[r²SCAN] substitutional W on the Ni site at the Σ5(210)[001] symmetric tilt grain boundary of CsCl-type NiAl, 1.36 solute atoms per nm²: min. W-Ni interatomic distance, d_min = 2.42 Å, min. W-Al interatomic distance, d_min = 2.55 Å, q_Bader(W solute) = -1.96 e, expansion normal to the boundary relative to the clean boundary = 0.04 Å